When tetragonal YPt2Si2 (yttrium platinum silicide) (P4/nmm) (r2SCAN-relaxed structure) is calculated with r²SCAN, the ballistic conductance per area (across the (001) plane) is 0.436 ×10¹⁵ S/m², the ballistic conductance per area (across the (100) plane) is 0.692 ×10¹⁵ S/m², the ballistic conductance per area (across the (110) plane) is 0.679 ×10¹⁵ S/m², the ballistic conductance per area (across the (101) plane) is 0.661 ×10¹⁵ S/m² and the ballistic conductance per area (across the (111) plane) is 0.662 ×10¹⁵ S/m².
When L21 LuAu2In (r2SCAN-relaxed structure) is calculated with r2SCAN with spin–orbit coupling, the ballistic conductance per area (across the (001) plane) is 0.635 ×10¹⁵ S/m², the ballistic conductance per area (across the (110) plane) is 0.645 ×10¹⁵ S/m² and the ballistic conductance per area (across the (111) plane) is 0.677 ×10¹⁵ S/m².